With r2SCAN+rVV10, we obtain for C30H32N6NiO4P2S4 [P-1, no. 2] a net magnetic moment of 0.03 μB per atom.

Calculations on Fe6Ga2B [P-62m] with r²SCAN yield a net magnetic moment of 1.67 μB per atom.

With r²SCAN, we obtain for Sr2Mn3Bi2O2 [I4/mmm] a net magnetic moment of 0.00 μB per atom.

Calculations on Co4 Gd3 Ge13 [Pm-3n, no. 223] with r²SCAN yield a net magnetic moment of 0.00 μB per atom.

Calculations on C1 Ta1 Zr1 [P3m1, no. 156] with r²SCAN yield a net magnetic moment of 0.20 μB per atom.

Calculations on brownmillerite Sr2Fe2O5 [Ima2, no. 46] with r2SCAN+U yield a net magnetic moment of 0.00 μB per atom.

With r²SCAN, we obtain for LaNb2Co9 [R-3m] a net magnetic moment of 1.17 μB per atom.

Calculations on Ag2 Fe1 Ge1 S4 [I-42m, no. 121] with r²SCAN yield a net magnetic moment of 0.00 μB per atom.